First-principles data

| Crystal | Space group | Theory | Heat of formation [eV per atom] |
|---|---|---|---|
| Mn₈TaSi₇N₁₆ | I4̄ | DFT (r2SCAN) | -0.99 |
| YMn2Si2 | I4/mmm | DFT (r2SCAN) | -0.63 |
| CuMg₁₅O₁₆ | I4/mmm | r2SCAN+U | -2.89 |
| NaLi4Mg4Zn5BeAl5Te20 | I-4 | DFT (r2SCAN) | -0.78 |
| InHf₄Sn₂N₃ | R3̄m | DFT (r2SCAN) | -1.21 |
| Cs₂CaLa₂Ti₄O₁₃ | Cmc2₁ | DFT (r2SCAN) | -3.32 |
| Sc₂AsP | P4/nmm | DFT (r2SCAN) | -1.64 |
| KLiSbH | P4/nmm | r2SCAN+rVV10 | -0.41 |
| GeAs | C2/m | DFT (r2SCAN) | -0.06 |
| Al3VO6 | C2 | r2SCAN+U | -3.16 |
| Sr₉Ru₁₆O₄₈(O₂)₂ | P1̄ | DFT (r2SCAN) | -1.63 |
| Cu2GeO3 | P63/m | DFT (r2SCAN) | -1.01 |
| La5Nd2O10 | R-3m | DFT (r2SCAN) | -3.55 |
| Pt₄B₃ | C2/c | DFT (r2SCAN) | -0.18 |
| Th₃TiN₄ | Pmmm | DFT (r2SCAN) | -1.73 |
| BeHfTe | P6₃/mmc | r2SCAN+rVV10 | -0.49 |